Crystal & Symmetry & Case & Method & Result \\
\hline
C$_2$F$_6$O$_3$ & P$\bar{1}$ & - & HSE06+D3(BJ) & lowest Γ-point phonon frequency excluding acoustic modes (imaginary reported as negative) 23.36 cm-1 \\
Zr$_2$Ni$_2$AlSb & I$\bar{4}$2d & - & DFT-r2SCAN & lowest Γ-point phonon frequency excluding acoustic modes (imaginary reported as negative) 105.0 cm-1 \\
Ti4Pt4In2BiSb & I-4 & - & DFT-PBEsol & orientationally averaged effective hole mass (harmonic average) 0.761 mₑ; isotropic shear modulus μ (Hill approximation) 52.34 GPa; VRH Young's modulus 139.8 GPa; maximum zone-centre phonon frequency ω$_{max}$ of the modelled cell 257.9 cm-1; ΔE$_{mix}$ vs. I$\bar{4}$2d Ti$_2$Pt$_2$InSb and I$\bar{4}$2d Ti$_2$Pt$_2$InBi 0.698 meV atom⁻¹; Voigt-Reuss-Hill Poisson ratio ν$_{VRH}$ 0.336 \\
ordered Zn$_{0.6}$Cd$_{0.4}$S$_{0.4}$Te$_{0.6}$ & Cm & - & PET-MAD-S 1.6 (machine-learned potential) & transverse elastic wave velocity in the polycrystal 2.000 km/s; Debye temperature (elastic) 222.0 K \\
A15 trichromium silicide & - & (001) biaxial strain, ε = -3.6% & PET-OMat-S (machine-learned potential) & lowest Γ-point phonon frequency excluding acoustic modes (imaginary reported as negative) 211.7 cm-1 \\
rhombohedral potassium metaniobate & R3m & +2.4% biaxial (11$\bar{2}$0) strain at constant perpendicular cell length & DFT-r2SCAN & avg. NN distance r$_{NN}$ 2.059 Å; d$_{min}$(K–first shell) 2.781 Å; longest K–neighbour distance in the first coordination sphere 3.021 Å \\
palladium diantimonide & Pnnm & uniaxial strain ∥ [010]: +2.4%, transverse dimensions constant & vdW-DF3-opt2 & DOS within ~0.2 eV of E$_F$ 0.419 states/eV per atom; strain energy 6.833 meV atom⁻¹; axial stress under uniaxial loading (tensile positive) 3.661 GPa \\
Na$_4$AuIBrCl & P2/m & - & r²SCAN+D4 & direction-averaged optical dielectric constant 3.486; long-wavelength index of refraction (isotropic average) 1.867 \\